DFT results

## CrMoPt6 (P-6m2)
r²SCAN results
elastic tensor component C$_{33}$: 379.5 GPa
elastic tensor component C$_{44}$: 59.97 GPa
largest atomic spin magnetic moment: 3.357 μB
VRH Poisson's ratio: 0.351
polycrystalline longitudinal sound velocity: 4.537 km/s
S-wave velocity of the polycrystalline material: 2.175 km/s

## CdPb$_5$Se$_6$ (No. 12)
SCAN results
calculated minimum vertical band gap: 1.022 eV

## AlBaO$_4$Y (No. 107)
SCAN+rVV10 results
ΔH$_f$: -3.48 eV/atom

## Co$_6$GeNi (No. 187), (0001) in-plane biaxial strain of -1.5%
SevenNet-l3i5 (machine-learned potential) results
strain energy: 5.531 meV atom⁻¹
average in-plane stress (tensile positive): -5.346 GPa

## C$_6$H$_6$Al$_2$F$_2$O$_4$ (No. 2)
r2SCAN+D3(BJ) results
volume: 10.2 A^3/atom

## Cu$_7$Rh (No. 225), +2% (001) biaxial strain, out-of-plane dimension fixed
HSE06 results
mean density of states in a window of roughly ±0.2 eV centred on E$_F$: 0.306 states/eV per atom
strain energy: 8.693 meV atom⁻¹
average in-plane stress (tensile positive): 5.392 GPa

## Ca$_3$Cl$_2$Cu$_2$O$_4$ (No. 139)
WC results
mean density of states in a window of roughly ±0.4 eV centred on E$_F$: 0.148 states/eV per atom

## ordered Si$_{0.5}$Ge$_{0.5}$S$_2$ (No. 82), (100) in-plane biaxial strain of -3%
SevenNet-l3i5 (machine-learned potential) results
volume: 23.3 A^3/atom

## Sc6SeTe8 (P3m1), +2% biaxial strain in the (0001) plane
revPBE0 results
calculated E$_{gap}$: 1.87 eV

## CsTlCu2I4 (I222)
TASK results
calculated E$_{gap}$: 3.35 eV

## potassium hexafluoroantimonate(V) (No. 225), +0.5% strain applied along the [001] axis
PBEsol results
strain energy: -0.061 meV atom⁻¹
stress along the uniaxial loading direction (positive for tension): 0.197 GPa

## Au2CdSiS3Te (Cm)
HSE06 results
volume: 24.4 A^3/atom

## Na3PSe4 (Pmn21), on the lattice of Ag3PSe4
PET-MAD-S 1.6 (machine-learned potential) results
arithmetic mean of the Voigt and Reuss shear moduli: 7.62 GPa
Hill-averaged Young's modulus: 20.75 GPa
VRH Poisson's ratio: 0.363
polycrystalline longitudinal sound velocity: 3.156 km/s
S-wave velocity of the polycrystalline material: 1.465 km/s
elastic Debye temperature θ$_D$: 169.5 K

## Al$_2$As$_3$In$_4$N$_3$ (No. 156), at a pressure of 6 GPa
r²SCAN results
volume change: -5.884 %

## HfLu$_2$O$_6$Sr (No. 148), (0001) in-plane biaxial strain of +2%
MS2 results
remark: doubtful
harmonic mean of the directional hole effective masses: 3.377 mₑ

## selenium(IV) oxide (No. 135), sheared by +2.25% between the [110] and [001] axes
rev-vdW-DF2 results
median photon energy of the optical transitions: 6.197 eV
strain energy: 0.058 meV atom⁻¹
shear component of the stress tensor: 0.049 GPa

## Pb$_4$SSn$_2$Te$_5$ (No. 156)
r²SCAN results
calculated E$_{gap}$: 0.74 eV

## MnPd$_5$ (No. 38)
PET-OMat-S (machine-learned potential) results
ΔH$_f$: -0.16 eV/atom

## IrNi$_5$TaTi (No. 25)
HSE12 results
remark: doubtful
mean density of states in a window of roughly ±0.2 eV centred on E$_F$: 0.190 states/eV per atom

## GaAs5 (Cc)
optB88-vdW results
volume: 25.9 A^3/atom

## PdPt$_3$Si$_4$ (No. 9)
HSE06 results
calculated E$_{gap}$: 0.00 eV

## CoMo$_5$W$_2$ (No. 47)
PBEsol results
calculated E$_{gap}$: 0.00 eV

## AuInNi$_2$Sn$_4$ (No. 164)
PBEsol results
bulk modulus: 90 GPa

## rock salt niobium monocarbide (No. 225), sheared by +3.38% between the [110] and [001] axes
vdW-DF2 results
strain energy: 6.365 meV atom⁻¹
shear component of the stress tensor: 5.172 GPa